Calculated properties

* Cs2TeCl4I2 (space group I4/m): DFT (PBEsol) lowest zone-centre optic mode frequency (negative when imaginary) 11.65 cm-1, average electronic part of the relative permittivity 4.357, polarization-averaged long-wavelength refractive index 2.087, birefringence (ne − no) 0.341
* AgNb2 (space group P4/nmm, #129): DFT (PBEsol) N(E) within ~0.2 eV of EF 0.832 states/eV per atom, Drude plasma energy ħω_p averaged over directions 4.662 eV, ωp (basal plane) 4.645 eV, c-axis Drude plasma frequency 4.697 eV, orientation-averaged ρλ product 11.02 10⁻¹⁶ Ω m², bulk resistivity × MFP, basal plane 10.70 10⁻¹⁶ Ω m²
* Cu3Au-type InPt3, +0.75% axial strain in the [111] direction: HSE06 hybrid DFT lowest zone-centre optic mode frequency (negative when imaginary) 102.5 cm-1
* SbAsTe2Se (space group Cm): r2SCAN+D3(BJ) ρ 5.923 g/cm³, mean NN distance 2.686 Å, lattice parameter along the a axis 14.49 Å, b 4.066 Å, c lattice constant 10.16 Å, conventional-cell β 96.10 deg
* Al4CuW (space group I4/mmm, #139): WC volume per atom 17.7 Å3/atom
* 4Hb-tantalum(IV) sulfide, -0.75% (11-20) biaxial strain: rVV10 lowest zone-centre optic mode frequency (negative when imaginary) 20.13 cm-1
* Ga2Hf8SiGe (space group P422, #89): r2SCAN meta-GGA N(E) within ~0.4 eV of EF 0.698 states/eV per atom, maximum phonon frequency at Γ (simulation cell) 316.7 cm-1, ΔE_mix vs. I422 Hf4GaSi and I422 Hf4GaGe -1.149 meV per atom
* Pt2Y2La2O (space group I4/mmm, #139): DFT-LDA volume per atom 21.9 Å3/atom
* CsCa4As3 (space group P4/mmm): DFT (PBEsol) calculated VBM–CBM gap 0.42 eV
* Cs2CaCdP2 (space group P-4m2): DFT (PBEsol) c13 14.84 GPa, c33 30.97 GPa, c44 11.99 GPa, isotropic Poisson ratio (VRH) 0.238, longitudinal sound velocity vl (polycrystalline) 3.245 km s⁻¹, transverse acoustic velocity vT in polycrystalline form 1.903 km s⁻¹
* Hf4O2AsTe (space group P-6m2, #187): WC N(E) within ~0.2 eV of EF 0.571 states/eV per atom
* ScAl2B6 (space group P6/mmm): rSCAN formation energy per atom -0.36 eV/atom